DFT results

compound & space group & case & method & partial charge on platinum from Bader analysis [e] & local magnetic moment on Pt [μ_B] & defect relaxation volume [Å^3] & nearest Pt–N separation [angstrom] \\
\hline
TiTaN$_2$ & I4$_1$/amd, #141 & Pt-for-Ti substitution, ordered phase of the alloy & r²SCAN & -0.02 & 0 & 8.6 & 1.96 \\